Calculated properties

## ordered LaNi2Ge0.5Si1.5 (No. 115), neutral Ni-site vacancy (site 1 of 3), 30-atom cell, from the pure elements
GGA-PBEsol results
E_f: 1.72 eV

## Pt9Pd2Sb (P4/mmm), neutral Pt vacancy (site 2 of 4), 24-atom cell, from the pure elements
HSE results
remark: doubtful: it includes the strain energy of another functional's geometry
E_f: 1.01 eV

## MgPd3In3 (No. 166), neutral In-site vacancy, 28-atom cell, from the pure elements
HSE results
remark: doubtful: it includes the strain energy of another functional's geometry
E_f: 1.57 eV

## Cr3B2 (No. 127), neutral Cr on the B site, 30-atom cell, B-rich
HSE results
remark: doubtful: it includes the strain energy of another functional's geometry
E_f: 4.56 eV

## Ta2Nb4CN5 (No. 12), neutral Nb-site vacancy (next to 6 N), 36-atom cell, from the pure elements
GGA-PBEsol results
E_f: 2.29 eV

## Ga5AlSb6 (No. 25), neutral Sb-site vacancy (site 1 of 4), 24-atom cell, from the pure elements
mBEEF results
remark: doubtful: it includes the strain energy of another functional's geometry
E_f: 3.22 eV

## MgSn3Zn2O6 (No. 8), neutral Cu interstitial, 24-atom cell, from the pure elements
HSE06+D3(BJ) results
remark: doubtful: it includes the strain energy of another functional's geometry
E_f: 2.71 eV

## Cu2GeSeTe2 (No. 36), neutral Se-site vacancy, 36-atom cell, from the pure elements
PBEsol+D3 results
remark: doubtful: it includes the strain energy of another functional's geometry
E_f: 1.56 eV

## TiSnS3Se, neutral Se vacancy (next to 2 Sn and 1 Ti) in a sheet, 36-atom cell, from the pure elements
DFT-LDA results
remark: doubtful: it includes the strain energy of another functional's geometry
E_f: 1.29 eV

## InGaNAs (No. 25), neutral interstitial Ga, 32-atom cell, from the pure elements
vdW-DF-cx results
remark: doubtful: it includes the strain energy of another functional's geometry
E_f: 1.42 eV

## RhPdCuAl (No. 216), neutral Cu on the Rh site, 32-atom cell, from the pure elements
PET-MAD-S 1.6 (machine-learned potential) results
E_f: 0.76 eV

## Ba4PtPdBr2 (No. 10), neutral Pd on the Br site (site 2 of 2), 32-atom cell, from the pure elements
HSE results
remark: doubtful: it includes the strain energy of another functional's geometry
E_f: 2.79 eV